Computed values

| Crystal | Space group | Case | Theory | Calculated band gap [eV] | expt. |
|---|---|---|---|---|---|
| Co₂RhRu₂ | #160 | (112̄0) slab, 6.5 Å thick film | DFT-r2SCAN | 0.00 | - |
| Ga₂ZnS₄ | #121 | (101) slab, 9.3 Å thick film | DFT-r2SCAN | 2.54 | - |
| zinc-blende ZnS | #216 | (110) slab, 5.7 Å thick film | HSE06+D3(BJ) | 3.39 | bulk ZnS (zinc blende, F-43m): band gap = 3.7 eV |
| cubic TiC | - | - | WC | 0.00 | - |